First-principles data

Formula  Space group  expt.  Method  Bulk modulus [GPa]
cubic NiAs2  Fm-3m, cubic  -  GGA-PBE  113
RbCdBr3  Pm-3m  -  GGA-PBEsol  30
InGa5N6  Cm  -  GGA-PBEsol  177
face-centered cubic Pt  -  bulk modulus = 278.3 GPa (300 K)  r2SCAN+D3(BJ)  287
orthorhombic PtCu5  Cmmm, orthorhombic  -  MACE-MPA-0 (machine-learned potential)  147
monoclinic ordered Cs0.5K1.5Se3  Cm, monoclinic  -  GGA-PBE  13
orthorhombic ordered CdS0.125Se0.125Te0.75  Pmm2, orthorhombic  -  Stillinger-Weber (force field)  45
monoclinic ordered Mg0.5Zn0.5Cl2  C2/m, monoclinic  -  MACE-MPA-0+D3(BJ) (machine-learned potential)  31
trigonal ordered GaP0.5As0.25Sb0.25  P3m1, trigonal  -  GGA-PBE  61
hexagonal Pt6GeGaSi  P-6, hexagonal  -  PET-MAD-S 1.6 (machine-learned potential)  184
CdZn4S3Te2  R3m  -  GGA-PBE  52
W2MoSi6  C2/m  -  PET-MAD-S 1.6 (machine-learned potential)  199